## rutile titanium dioxide in P42/mnm, No. 136, Tc-for-Ti substitution, charge +1, spin 1, about C2 symmetry, nucleus: Ti with 6 O at 1.91 to 2.07 Å, 3.63 Å from the atom with the most spin, mean of 2 alike
DD-PBE0 on HSE06 geometries results
remark: not checked against measurements
quadrupole coupling eQVzz/h of ⁴⁷Ti: -22.0 MHz

## beta-Si3N4 in P63/m, B on Si's site next to Mg on Si's site, in its lowest form at each charge
r2SCAN results
remark: the supercell may bias an open shell's anisotropy; not checked against measurements
slope of the formation energy with tensile biaxial strain in the (001) plane (charge 0): -322 meV/%
slope of the formation energy with tensile strain under uniaxial stress along [100] (charge 0, minimum over orientations): -138 meV/%
slope of the formation energy with tensile strain under uniaxial stress along [100] (charge 0, maximum over orientations): -26 meV/%

## initially clean InP(110) after adsorption of 1.4 N atoms per nm², reaction NH3(g) → N(surface) + 3/2 H2(g), A = 1.47 nm² per surface cell
rev-vdW-DF2//r2SCAN+rVV10 results
remark: r2SCAN+rVV10 missed its lab check on metals; a rebuilt layer, which a real surface needn't reach; this coverage is unstable against its neighbours, or a lower structure was missed
mean reaction energy (from zero up to this coverage): 1.53 eV

## monoclinic HfO2(001) between Ti3AlC(001) electrodes, Al atom (bonded to 1 O at 1.90 Å and 5 Ti at 2.76 to 3.14 Å; 2.7 Å from the defect's centre; in the electrode's outer plane) at a Ti vacancy (in the electrode's outer plane) in a stack
r2SCAN results
remark: one small model of the interface; atoms move off their sites; the stack's own moments are left out
Bader charge of Al (ground state): -0.03 e